Simulation summary

HfSiTe₄ (space group #36)
functional: G0W0@r2SCAN
theoretical E_g^QP (G₀W₀): 0.84 eV